DFT results

Task: estimate the GLLB-SC result for K₃Sb [P6₃/mmc] (at 1 GPa).
Answer: electron effective mass 0.26 m_0

Q: What does DFT (PBEsol) give for LuBiAl₂O₆ [P4/mmm]?
A: The electron effective mass is 0.32 m_0.

Q: What does GLLB-SC give for Al₄P₃As [Amm2] (+2% biaxial strain in the (001) plane, other dimensions held) (remark: doubtful)?
A: The electron effective mass is 0.32 m_0.

Q: What does DFT (PBE) give for LiBiTi₂O₆ [Pmm2] (+2.4% uniaxial strain along [100], other dimensions held) (remark: doubtful)?
A: The electron effective mass is 1.49 m_0.

Task: estimate the GFN1-xTB (tight binding) result for a sheet of WMoS₄ (+0.75% uniaxial strain in its plane, at right angles to a shortest lattice vector).
Answer: electron effective mass 0.48 m_0

Q: What does LAK give for NaLiAsPN₄ [I-4]?
A: The electron effective mass is 0.54 m_0.

Q: What does DFT (PBEsol) give for SnCO4 [P2]?
A: The electron effective mass is 0.41 m_0.

Q: What does DFT (PBEsol) give for CaPbZr₂O₆ [Pmm2] (remark: doubtful)?
A: The electron effective mass is 0.87 m_0.

Q: What does DFT-LDA give for RbGaH₄ [I-4m2] (+4.5% shear strain between [001] and [110])?
A: The electron effective mass is 0.35 m_0.

Q: What does PBE+D3 give for sinoite (Si₂N₂O)?
A: The electron effective mass is 0.46 m_0.

Q: What does DFT (PBE) give for Y₃AlO₆ [Cm] (+2.4% biaxial strain in the (001) plane, other dimensions held)?
A: The electron effective mass is 0.46 m_0.

Q: What does DFT (PBE) give for Sr₂BiNbO₆ [I4/m]?
A: The electron effective mass is 0.55 m_0.

Task: estimate the DFT (PBE) result for GePtF₆ [R-3m].
Answer: electron effective mass 1.20 m_0

Q: What does DFT (PBE) give for BiGaO₃ [R-3c]?
A: The electron effective mass is 0.45 m_0.

Q: What does DFT (PBEsol) give for La₃Y₃TaNbSe₁₄ [P1] (remark: doubtful)?
A: The electron effective mass is 1.20 m_0.

Task: estimate the DFT (PBEsol) result for In2Al3P2As3 [Imm2].
Answer: electron effective mass 0.10 m_0

Task: estimate the DFT (PBEsol) result for Hf2ZrTiO8 [C222] (+1% biaxial strain in the (001) plane).
Answer: electron effective mass 0.88 m_0

Task: estimate the r²SCAN+D3(BJ) result for K₂Hg₃Ge₂S₈ [C2].
Answer: electron effective mass 0.39 m_0

Q: What does optB88-vdW give for TiHf₂O₆ [C222]?
A: The electron effective mass is 1.43 m_0.

Q: What does DFT (PBE) give for ScTlSeTe [R3m] (remark: doubtful)?
A: The electron effective mass is 0.98 m_0.

Task: estimate the DFT (PBEsol) result for Pt₄S₅Se₃ [Cm] (remark: doubtful).
Answer: electron effective mass 0.31 m_0

Q: What does vdW-DF-C09 give for CdZnSe₂ [P6₃mc]?
A: The electron effective mass is 0.08 m_0.

Task: estimate the DFT-LDA result for Mg₃ZnO₄ [Pm-3m] (-4.5% uniaxial strain along [111]).
Answer: electron effective mass 0.27 m_0

Q: What does PBE+D3(BJ) give for HfSn₄S₈Se₂ [P3m1]?
A: The electron effective mass is 0.49 m_0.